Q: What does r²SCAN+rVV10 give for a 4-atom Co cluster on monolayer 1T-PtSe2 (lowest flat-lying form) (remark: the flat form isn't level)?
A: The shortest Co-Co distance within the cluster is 2.27 Å, the shortest distance to a surface Se atom is 2.26 Å, the net Bader charge on the cluster is 1.22 e, the net Hirshfeld spin moment on the cluster is 8.2 μB and the adhesion energy against the free cluster frozen in this shape (positive if bound) is 4.22 eV.

Task: estimate the r²SCAN+rVV10 result for a 4-atom Co cluster on Ag(111) (lowest flat-lying form).
Answer: shortest Co-Co distance within the cluster 2.34 Å, shortest distance to a surface Ag atom 2.57 Å, net Bader charge on the cluster 0.51 e, net Hirshfeld spin moment on the cluster 8.7 μB and adhesion energy against the free cluster frozen in this shape (positive if bound) 5.68 eV